Simulation summary

Compound & System & Theory & MoS displacement along the outward normal at t = 14.51 fs [angstrom] & MoS displacement along the outward normal at t = 29.52 fs [angstrom] & MoS displacement along the outward normal at t = 45.95 fs [angstrom] & MoS displacement along the outward normal at t = 64.47 fs [angstrom] & MoS displacement along the outward normal at t = 86.5 fs [angstrom] & MoS displacement along the outward normal at t = 111.7 fs [angstrom] \\
\hline
initially bare Mo(100), then modified (added S: 7.6 per nm²) & recoil ejection of MoS from the surface, kick along the outward normal to the group MoS as a whole with ligands that it shared with its neighbours, which has 9 Mo-Mo, 3 Mo-S and 4 S-Mo bonds to the surface and whose Mo lies 1.25 Å below the highest atom, 0.79 nm² cell at 0 K, one trajectory after a recoil of 10.25 eV & r2SCAN molecular dynamics & 0.560 & 1.06 & 1.54 & 2.02 & 2.52 & 3.00 \\